Computed values

Li₂SnSTe₂ (P3m1, #156) by r2SCAN+SOC => electronic DOS in a window of about ±0.2 eV centered on the Fermi energy 0.420 states/eV per atom
Y₂Cu₃Zn (R3̄m, #166), on the lattice of Y2Ir3Zn by vdW-DF-cx => electronic DOS in a window of about ±0.2 eV centered on the Fermi energy 0.648 states/eV per atom
ScAu₂Cd (Fm3̄m, #225), on the lattice of CeAu2Cd by v2-sregTM => electronic DOS in a window of about ±0.2 eV centered on the Fermi energy 0.620 states/eV per atom, mean Fermi speed 6.202 10⁵ m/s
ordered Sn₀.₅Ge₁.₅C (P3m1, #156) by M06-SX => electronic DOS in a window of about ±0.2 eV centered on the Fermi energy 0.096 states/eV per atom
Al4PNSb2 (Amm2) by DFT (PBEsol) => electronic DOS in a window of about ±0.2 eV centered on the Fermi energy 0.275 states/eV per atom
Mg2Pd2Al (Immm), +1.5% uniaxial strain along [001], other dimensions held by TASK => electronic DOS in a window of about ±0.2 eV centered on the Fermi energy 0.341 states/eV per atom
Nb2V2C3 (R3m) by r2SCAN+rVV10+SOC => electronic DOS in a window of about ±0.2 eV centered on the Fermi energy 0.547 states/eV per atom
NbPt (P2/m, #10) by DFT (PBEsol) => electronic DOS in a window of about ±0.2 eV centered on the Fermi energy 0.562 states/eV per atom, polycrystalline shear modulus in the Voigt-Reuss-Hill approximation 123.3 GPa, modulus of elasticity (Hill average) 318.4 GPa, Poisson's ratio νH in the Hill approximation 0.291, isotropic aggregate VP 5.272 km/s, transverse sound velocity vt of the polycrystalline aggregate 2.861 km/s
SrPtP2 (P2/m), on the lattice of SrPtAs2 by OFR2 => electronic DOS in a window of about ±0.2 eV centered on the Fermi energy 0.119 states/eV per atom
MgHf₂Sn (P4/mmm, #123) by DFT (PBEsol) => electronic DOS in a window of about ±0.2 eV centered on the Fermi energy 0.789 states/eV per atom, mean Fermi speed 4.301 10⁵ m/s, polycrystalline shear modulus in the Voigt-Reuss-Hill approximation 53.06 GPa, modulus of elasticity (Hill average) 135.0 GPa, elastic stiffness coefficient c11 142.0 GPa, elastic stiffness coefficient c12 82.75 GPa
NiAuSn (I4/mmm, #139), -1.5% uniaxial strain along [100] by LDA (VWN) => electronic DOS in a window of about ±0.2 eV centered on the Fermi energy 0.660 states/eV per atom
ordered Ba₀.₅Sr₀.₂₅Ca₀.₂₅ (P4mm, #99) by hybrid DFT (HSE06) => electronic DOS in a window of about ±0.2 eV centered on the Fermi energy 0.836 states/eV per atom, mean Fermi speed 2.272 10⁵ m/s